DFT results

* Hg₄AsI₅ (Cmce, No. 64): HSE06 hybrid DFT calculated lowest direct bandgap 1.83 eV, calculated band gap with SOC 1.63 eV, calculated smallest direct gap including spin–orbit coupling (SOC) 1.63 eV
* BeRb₃Cl₅ (I4/mcm, No. 140): HSE06 hybrid DFT calculated lowest direct bandgap 6.72 eV, calculated band gap with SOC 6.61 eV
* Hg3SiSe2F6 (P-3m1): HSE06 hybrid DFT calculated lowest direct bandgap 4.26 eV, calculated band gap with SOC 3.92 eV, calculated smallest direct gap including spin–orbit coupling (SOC) 4.26 eV
* NbRhLi₄O₆ (C2, No. 5): HSE06 hybrid DFT calculated lowest direct bandgap 4.04 eV, calculated band gap with SOC 3.84 eV